Simulation summary

wolframite InTaO4 (space group P2/c, #13), constrained to the YTaO4 lattice by AM05 => computed smallest valence-to-conduction band gap at the same k-point 3.142 eV
Hf2CuAl (space group Fm-3m, #225) by r2SCAN+SOC (remark: doubtful) => DOS within ~0.2 eV of E_F 0.353 states/eV per atom
Co2P (space group Fm-3m, #225) by DFT (PBEsol) => min. optical phonon freq. at Γ (imag. as negative) 314.1 cm-1
AlTiCN (space group R3m, #160) by DFT (PBEsol) => DOS within ~0.2 eV of E_F 0.080 states/eV per atom, G_Hill 165.6 GPa, Young's modulus E in the Hill approximation 406.6 GPa, single-crystal elastic constant C11 512.3 GPa, single-crystal elastic constant C12 131.2 GPa, single-crystal elastic constant C13 108.9 GPa